* Mg2AuIn (space group P4/mmm), neutral Mg vacancy, 32-atom cell, from the pure elements: r2SCAN+D3(BJ)+SOC (remark: doubtful: it includes the strain energy of another functional's geometry) formation energy 1.35 eV
* wolframite-type GaTaO4 (space group P2/c), Li substituting for Ga, 1 in 4: r2SCAN meta-GGA total spin magnetic moment of the cell 2 Bohr magnetons, maximum local spin moment 0.350 Bohr magnetons
* CaMg₅Sc₄ (space group No. 123), neutral missing Mg atom (site 3 of 3), 40-atom cell, μ_i = μ_i(pure element): PET-MAD-S 1.6 (machine-learned potential) formation energy 1.70 eV
* Ru₃Ir₂Co (space group No. 164): DFT (PBEsol) total magnetic moment per atom 0.21 μ_B/atom